Computed values

Compound & System & Functional & Remark & Result \\
\hline
Li-doped wurtzite ZnO with 4.17% cation substitution and compensating O vacancies on 2.08% of O sites & fully relaxed Zn$_{46}$Li$_{2}$O$_{47}$ supercell, one special quasi-random structure & r²SCAN & not checked against measurements & static dielectric constant perpendicular to c at fixed strain 8.61; clamped static relative permittivity along the c axis 9.53 \\
wurtzite ZnS doped with 41.7% Ca on the cation sites & fully relaxed Zn$_{28}$Ca$_{20}$S$_{48}$ supercell, one special quasi-random structure & r2SCAN+rVV10 & not checked against measurements & static dielectric constant perpendicular to c at fixed strain 9.31; clamped static relative permittivity along the c axis 11.51; basal-plane high-frequency permittivity ε$_{∞}$,11, 3 ∥ c 4.71; electronic contribution-only relative permittivity ε$_{∞}$,33, 3 ∥ c 4.84 \\
wurtzite GaN with Sr on 16.7% of the cation sites and Sn on 16.7% of the cation sites & stress-free, one quasi-random Ga32Sr8Sn8N48 cell & r2SCAN+rVV10 & not checked against measurements; the gap is narrow, which makes responses unsure & static dielectric constant perpendicular to c at fixed strain 11.94; clamped static relative permittivity along the c axis 15.11 \\
wurtzite Zn$_{0.67}$Mg$_{0.33}$O doped with 16.7% Sr on the cation sites & fully relaxed Zn$_{24}$Mg$_{16}$Sr$_{8}$O$_{48}$ supercell, one special quasi-random structure & HSE & not checked against measurements & static dielectric constant perpendicular to c at fixed strain 7.79; clamped static relative permittivity along the c axis 8.97 \\
wurtzite GaN with Sr on 8.33% of the cation sites and Zr on 8.33% of the cation sites & stress-free, one quasi-random Ga40Sr4Zr4N48 cell & r²SCAN & not checked against measurements & static dielectric constant perpendicular to c at fixed strain 11.09; clamped static relative permittivity along the c axis 13.01 \\
wurtzite AlN co-doped with In (8.33% of cation sites) and Gd (8.33% of cation sites) & fully relaxed Al$_{40}$In$_{4}$Gd$_{4}$N$_{48}$ supercell, one special quasi-random structure & HSE & - & static dielectric constant perpendicular to c at fixed strain 8.79; clamped static relative permittivity along the c axis 10.42 \\
wurtzite GaN co-doped with Sr (4.17% of cation sites) and Ge (4.17% of cation sites) & fully relaxed Ga$_{44}$Sr$_{2}$Ge$_{2}$N$_{48}$ supercell, one special quasi-random structure & HSE & not checked against measurements & static dielectric constant perpendicular to c at fixed strain 9.60; clamped static relative permittivity along the c axis 10.68 \\
wurtzite AlN with Mg and Hf substituting for 25% and 25% of all cations, respectively, and occupying entire [0001] cation columns & Al$_{24}$Mg$_{12}$Hf$_{12}$N$_{48}$ supercell, cell shape and volume relaxed to zero stress & r²SCAN & - & static dielectric constant perpendicular to c at fixed strain 9.03; clamped static relative permittivity along the c axis 16.38 \\